Calculated properties

* MoLaN2 (space group P4/mmm): DFT-PBEsol (remark: doubtful: it relaxed to a cell whose proportions differ from the given one's by over 8%) elastic-constant Debye temperature T_D 544.4 K
* YSi (space group P21/m): hybrid DFT (HSE06) elastic-constant Debye temperature T_D 476.0 K
* ordered GeSe0.25Te0.5S0.25 (space group Cm): PET-MAD-S 1.6 (machine-learned potential) elastic-constant Debye temperature T_D 204.0 K
* Sr3Al2Sn4 (space group C2/m): DFT-PBEsol elastic-constant Debye temperature T_D 231.6 K
* ZnAl3Au2Sc3 (space group Cm): MACE-MPA-0 (machine-learned potential) elastic-constant Debye temperature T_D 338.9 K
* AgMgCa2Sr2 (space group P-1): PET-OMat-S (machine-learned potential) elastic-constant Debye temperature T_D 136.2 K
* In2AuAgTe8 (space group P-1): DFT (r2SCAN) elastic-constant Debye temperature T_D 150.1 K
* In3Te2SeS (space group P-1): PET-OMat-S (machine-learned potential) elastic-constant Debye temperature T_D 189.3 K